* Fe_In near the a-HfO2/a-In2O3 interface, 3.0 Å into the amorphous In2O3 from interface 1: r²SCAN (remark: one site in one model; a metastable level in HSE06; the glass itself may hold the carrier; includes a wider rearrangement of the stack; involves a charge at which the stack's own anions bond to each other) transition level above valence band of amorphous In2O3 (+2/+1) 0.52 eV